Simulation summary

| compound | space group | system | method | result |
|---|---|---|---|---|
| SiGe | Pmma, no. 51 | at 1 GPa | PBEsol | average volume per atom 21.0 Å^3/atom |
| CsTlO2 | R-3m | - | HSE06 | calculated bandgap energy 2.09 eV |
| In$_{2}$Te$_{5}$ (diindium pentatelluride) | I4/m, no. 87 | ε$_{biax}$ = -1.5% in the (001) plane | HSE06 | calculated minimum vertical band gap 1.650 eV; E(ε) − E(0) 1.477 meV per atom; mean in-plane stress σ$_{∥}$ (positive = tensile) -0.471 GPa |
| HfZrCO | R3m, no. 160 | - | PBEsol | average volume per atom 12.3 Å^3/atom |